At the r2SCAN+rVV10 level, La₅NSe₄ (I4/mmm) shows a states at the Fermi level per eV per atom of its element (La 5d) of 0.69, a states at the Fermi level per eV per atom of its element (La 4f) of 0.13, a states at the Fermi level per eV per atom of its element (N 2p) of 0.052 and a states at the Fermi level per eV per atom of its element (Se 4p) of 0.065.

According to r2SCAN+U, Fr₃CoF₇ (francium cobalt fluoride) (Pbam) has a formation energy of -2.53 eV/atom.

According to r²SCAN, V12As7 (P-6) has a plasma frequency of 1.60 eV, a rms Fermi velocity of 1.71 ×10⁵ m/s, a resistivity times mean free path of 37.7 ×10⁻¹⁶ Ω m², a lowest plasma frequency of 1.00 eV, a highest plasma frequency of 2.38 eV and a resistivity times mean free path along best axis of 19.0 ×10⁻¹⁶ Ω m².

According to r²SCAN, LaIrAl₄Si₂ (lanthanum iridium aluminum silicide) (P4/mmm) has a theoretical band gap with spin-orbit coupling of 0.00 eV.

According to r²SCAN, RhSi₄As₄ (P1) has an elastic constant (C44) of 42.8 GPa, an elastic constant (C55) of 37.6 GPa, an elastic constant (C66) of 53.4 GPa, an elastic constant (C14) of 2.4 GPa, an elastic constant (C15) of -1.4 GPa and an elastic constant (C16) of -1.9 GPa.

According to r²SCAN, CaLa₂Zn₄Si₄ (calcium lanthanum zinc silicide) (Immm) has a field gradient Vzz (Ca) of -1.41 ×10²¹ V/m², a field gradient's asymmetry (Ca) of 0.03, a quadrupole coupling size (Ca) of 1.39 MHz, a highest NQR line (Ca) of 0.298 MHz, a field gradient Vzz (La) of -3.33 ×10²¹ V/m² and a field gradient's asymmetry (La) of 1.

At the r²SCAN level, intermetallic Mg₁₅Ga (P6̄m2) shows a mean interband ε2 from 800 to 2500 nm of 85.

At the r²SCAN level, HfCoSi (hafnium cobalt silicide) (Pnma) shows a mean Bader charge (Hf) of 1.61 e, a mean Bader charge (Co) of -0.75 e and a mean Bader charge (Si) of -0.86 e.

At the r2SCAN+rVV10 level, PS (P2₁/c) shows an elastic constant (C11) of 17.8 GPa, an elastic constant (C12) of 5.5 GPa, an elastic constant (C13) of 5.2 GPa, an elastic constant (C22) of 88.6 GPa, an elastic constant (C23) of 5.1 GPa and an elastic constant (C33) of 19.2 GPa.

According to r²SCAN, Ca2RuAuN (P4/mmm) has an electrons per atom (filled shells, Ru 4d) of 7.2, a band centre from the Fermi level (filled shells, Ru 4d) of -1.96 eV, an electrons per atom (filled shells, Au 5d) of 9.9, a band centre from the Fermi level (filled shells, Au 5d) of -4.39 eV, an electrons per atom (filled shells, N 2p) of 4.3 and a band centre from the Fermi level (filled shells, N 2p) of -4.55 eV.

At the r²SCAN level, Sc₄NiSi₈ (scandium nickel silicide) (Pmm2) shows a bulk modulus of 99 GPa.

At the r²SCAN level, intermetallic ScHfNi₂ (Amm2) shows a colour CIELAB (L*) of 78, a colour CIELAB (a*) of 0.00, a colour CIELAB (b*) of 3 and a colour CIELAB (C*) of 3.

According to r2SCAN+SOC, RaPd₂S₄ (radium palladium sulfide) (P2₁/m) has a valence spin splitting of 0.00 meV, a valence spin splitting coefficient α of 0.00 eV Å, a conduction spin splitting of 0.00 meV and a conduction spin splitting coefficient α of 0.00 eV Å.

According to r²SCAN, intermetallic Ba₃Pt₂Ga₂ (Immm) has a permittivity at 633 nm (ε1) of -2.0 and a permittivity at 633 nm (ε2) of 12.

According to r2SCAN+rVV10, Li₂Ba₂SbAs (P6̄m2) has an electron density of states mass of 1.2 m_e, an effective density of conduction states at 300 K of 3.2e+19 per cm³, a distance to the next conduction band of 0.33 eV, a hole mass of 0.46 m_e, a hole density of states mass of 0.72 m_e and an effective density of valence states at 300 K of 1.5e+19 per cm³.

At the r²SCAN level, intermetallic Ni₂Pd₃Pt (C2/m) shows a bulk modulus of 189 GPa.